monoclinic Ga2O3, titanium-hydrogen pair (Ti_Ga–H_i), charge state +1, 6-fold coordinated Ga site, C1 symmetry by RPBE at r²SCAN's lattice => d(H–O) at the defect 0.998 angstrom, d(H···O) from the defect H to the closest acceptor it faces 1.754 angstrom